Within DFT (r2SCAN), the (11-20) surface of Mg8ScPt6 [R-3] (7.7 Å film) is found to have a nearest-neighbor distance averaged over all atoms of 2.613 Å, a distance between the top and bottom atomic planes of the slab of 6.255 Å and a minimum nearest-neighbour distance of 2.533 Å.
Within DFT-PBEsol, a LaBS3(100) slab [P2_1/m] (film 10.0 angstroms in thickness) is found to have an EA of 4.18 eV.
Within MACE-MPA-0 (machine-learned potential), RbTlZn2Sb2 [P-3m1] is found to have a Voigt–Reuss–Hill shear modulus of 15.32 GPa, a Hill-averaged Young's modulus of 38.87 GPa, a second-order elastic constant C11 of 71.44 GPa, a second-order elastic constant C12 of 31.55 GPa, a second-order elastic constant C13 of 14.86 GPa and a second-order elastic constant C33 of 26.43 GPa.
a BaCa(110) slab [P4/nmm] (film 9.9 angstroms in thickness) was studied in HISS, where its density of states N(E) averaged over approximately EF ± 0.2 eV equals 1.189 states/eV per atom.
Within DFT (r2SCAN), a neutral palladium monovacancy (8-fold site) in Pd8AuSn6 [R-3] (30-atom simulation cell, with respect to the elemental phases) is found to have an E_f of 0.98 eV.
A scandium dopant on a zirconium site in Zr2Pd9Ge [P4/mmm] (1/4 substitution) was studied in HSE12s (remark: doubtful: the average over energy may be far from the value at the Fermi level itself, and can even change the other way), where its density of states N(E) averaged over approximately EF ± 0.4 eV equals 0.149 states/eV per atom.
Within hybrid DFT (HSE06), a neutral gallium monovacancy in Ca2Pd3Ga [R-3m] (24-atom simulation cell, with respect to the elemental phases) (remark: doubtful: it includes the strain energy of another functional's geometry) is found to have an E_f of 2.36 eV.
Within hybrid DFT (HSE06), a two-dimensional crystal of WMoS2Te2 [Pm] (3-layer) (remark: doubtful) is found to have an EA of 4.94 eV.
Within DFT-PBEsol, a La2Ni2Ag(101) slab [P4/mbm] (film 8.5 angstroms in thickness) (remark: doubtful) is found to have a density of states N(E) averaged over approximately EF ± 0.2 eV of 0.871 states/eV per atom.
Within DFT (r2SCAN), In3SnBi [C2/m] (remark: doubtful) is found to have a density of states N(E) averaged over approximately EF ± 0.4 eV of 0.424 states/eV per atom.
a CoIn2(100) slab [Fddd] (film 7.7 angstroms in thickness) was studied in hybrid DFT (HSE06), where its total magnetic moment per atom equals 0.55 μB per atom.
Within DFT (r2SCAN), Ti3Pt2NiGe3 [Imm2] is found to have a direction-averaged hole mass mh (harmonic mean) of 0.753 m₀.